HSE06 run on Sr2Hf7O16 [R-3] finished: average volume per atom = 13 Å³/atom
HSE06 with spin-orbit coupling run on Bi₂GeTe₄ [R3̄m] finished: reciprocal-space spacing of the Weyl points (WPs) closest to the Fermi level with the HSE06 hybrid functional = 0.00 Å⁻¹, base-10 logarithm of the electron carrier concentration per cubic centimeter at 300 K, calculated with the HSE06 hybrid functional = 17.8